* ordered HgSe$_{0.5}$S$_{0.5}$ (space group P$\bar{4}$m2): rev-vdW-DF2 bulk modulus 49 GPa
* BaHfNCl (space group R3m): PET-MAD-S 1.6 (machine-learned potential) bulk modulus 63 GPa